{"compound": "surface reaction AlH(CH3)2Br(ads) + TaBr4(ads) → Al(CH3)2Br(ads) + TaHBr4(ads) on Al-terminated Al3Ta(110)", "method": "RPBE//rev-vdW-DF2", "remark": "close to its periodic image, so may depend on the cell's size; the barrier may be too low, as DFT didn't follow the whole path; a much lower path may exist", "barrier height from the separately adsorbed reactants [eV]": 2.73}
{"compound": "wurtzite GaN with Y on 41.7% of the cation sites", "system": "stress-free, one quasi-random Ga28Y20N48 cell, uniform polarization reversal through the layered hexagonal structure", "method": "PBEsol", "remark": "the same calculation in r2SCAN+rVV10 missed its lab check; real films switch at far lower fields", "theoretical intrinsic coercivity from the steepest slope of the polarization-reversal path, forward [MV/cm]": 15.7, "homogeneous-switching coercive field from the path's steepest slope, backward [MV/cm]": 18.0}
{"compound": "aqueous-phase scission by H3PO4 of the silicon–oxygen bond in Si(OH)3-OPO(OH)2 (a cluster representing phosphorus-doped silica glass)", "system": "plus 3 explicit H2O, etchant conc. 1 M, proceeding associatively", "method": "LC-ωPBE-D3(BJ)/SMD//B3LYP-D4", "remark": "this method missed its lab check; the change with temperature is unreliable", "log10(k_Eyring/s⁻¹) per bond at 80 °C with 1 mol/L etchant": 7.7, "log10(k_Eyring/s⁻¹) per bond at 160 °C with 1 mol/L etchant": 6.5}
{"compound": "bare TiN(100)", "system": "reaction Ru(tmm)(CO)3 → Ru(tmm)(CO)2* + CO* (Ru(tmm)(CO)3 = tricarbonyl(trimethylenemethane)ruthenium) at a full inhibitor layer of ethanethiol (bound by EtSH → C2H5S* + ½ H2; 5.0 per nm²), 1.78 nm² cell, gas at 10 Pa", "method": "transition-state theory on r²SCAN+rVV10", "remark": "not checked against measurements; a higher saddle may lie on the way; from a constrained structure, not a true saddle; its electronic state is in doubt; the product can fall back, so it assumes a further step that takes 1 s; with estimated vibrations", "log10 of the net rate per site in s⁻¹ at 150 °C, for this reaction in the absence of competing ones": -25.6, "log10 of the net rate per site in s⁻¹ at 250 °C, for this reaction in the absence of competing ones": -23.3, "log10 of the net rate per site in s⁻¹ at 350 °C, for this reaction in the absence of competing ones": -21.7}